Computed values

With HSE06-D3(BJ)//r2SCAN+rVV10 with a ωB97M-V cluster correction, we obtain for the etch step (*Ge)2(*GeH)Ge(OH) + HF(g) → (*Ge)(*GeH)GeF(OH) + *GeH (HF breaking the Ge-Ge back bond) on Ge(100)-2×1 with the dangling bond of every dimer atom saturated by one H (in-plane cell area of 1.28 nm²) (remark: not checked against measurements) an adsorption energy before reaction (negative if bound) of -0.60 eV and a reaction energy (from the separated reactants to the product) of 0.08 eV.